Simulation summary

When the (0 0 1) facet of D022 TaPd$_3$ is calculated with r²SCAN, the surface energy per unit area is 2.14 J/m2.
When the (0 1 0) facet of orthorhombic HfGeSi [Cmcm, No. 63] is calculated with r²SCAN, the surface energy per unit area is 1.26 J/m2.
When the (01$\bar{1}$2) facet of rhombohedral CoAu$_7$Bi$_4$Sb$_{12}$ [R$\bar{3}$, No. 148] (spin polarisation off) is calculated with r²SCAN, the surface energy per unit area is 0.39 J/m2.
We ran r2SCAN+rVV10 on the (1 0 1) facet of orthorhombic In$_2$SbAs [P2$_1$2$_1$2$_1$, No. 19] and found that its surface energy per unit area is 0.52 J/m2.
When the (1 1 0) facet of triclinic Be$_8$Ge$_8$BiP$_{15}$ [P1, No. 1] is calculated with r²SCAN (remark: may be polar), the surface energy per unit area is 1.10 J/m2.
When the (11$\bar{2}$1) facet of trigonal Ca$_3$Ga$_3$SbSi$_2$O$_{14}$ [P321, No. 150] is calculated with r²SCAN (remark: may be polar), the surface energy per unit area is 1.25 J/m2.
When the (01$\bar{1}$2) facet of rhombohedral CsAuTe [R$\bar{3}$, No. 148] is calculated with r2SCAN+rVV10, the surface energy per unit area is 0.21 J/m2.
We ran r²SCAN on the (3 1 2) facet of tetragonal InGa$_4$N$_5$ [I$\bar{4}$, No. 82] and found that its surface energy per unit area is 1.88 J/m2.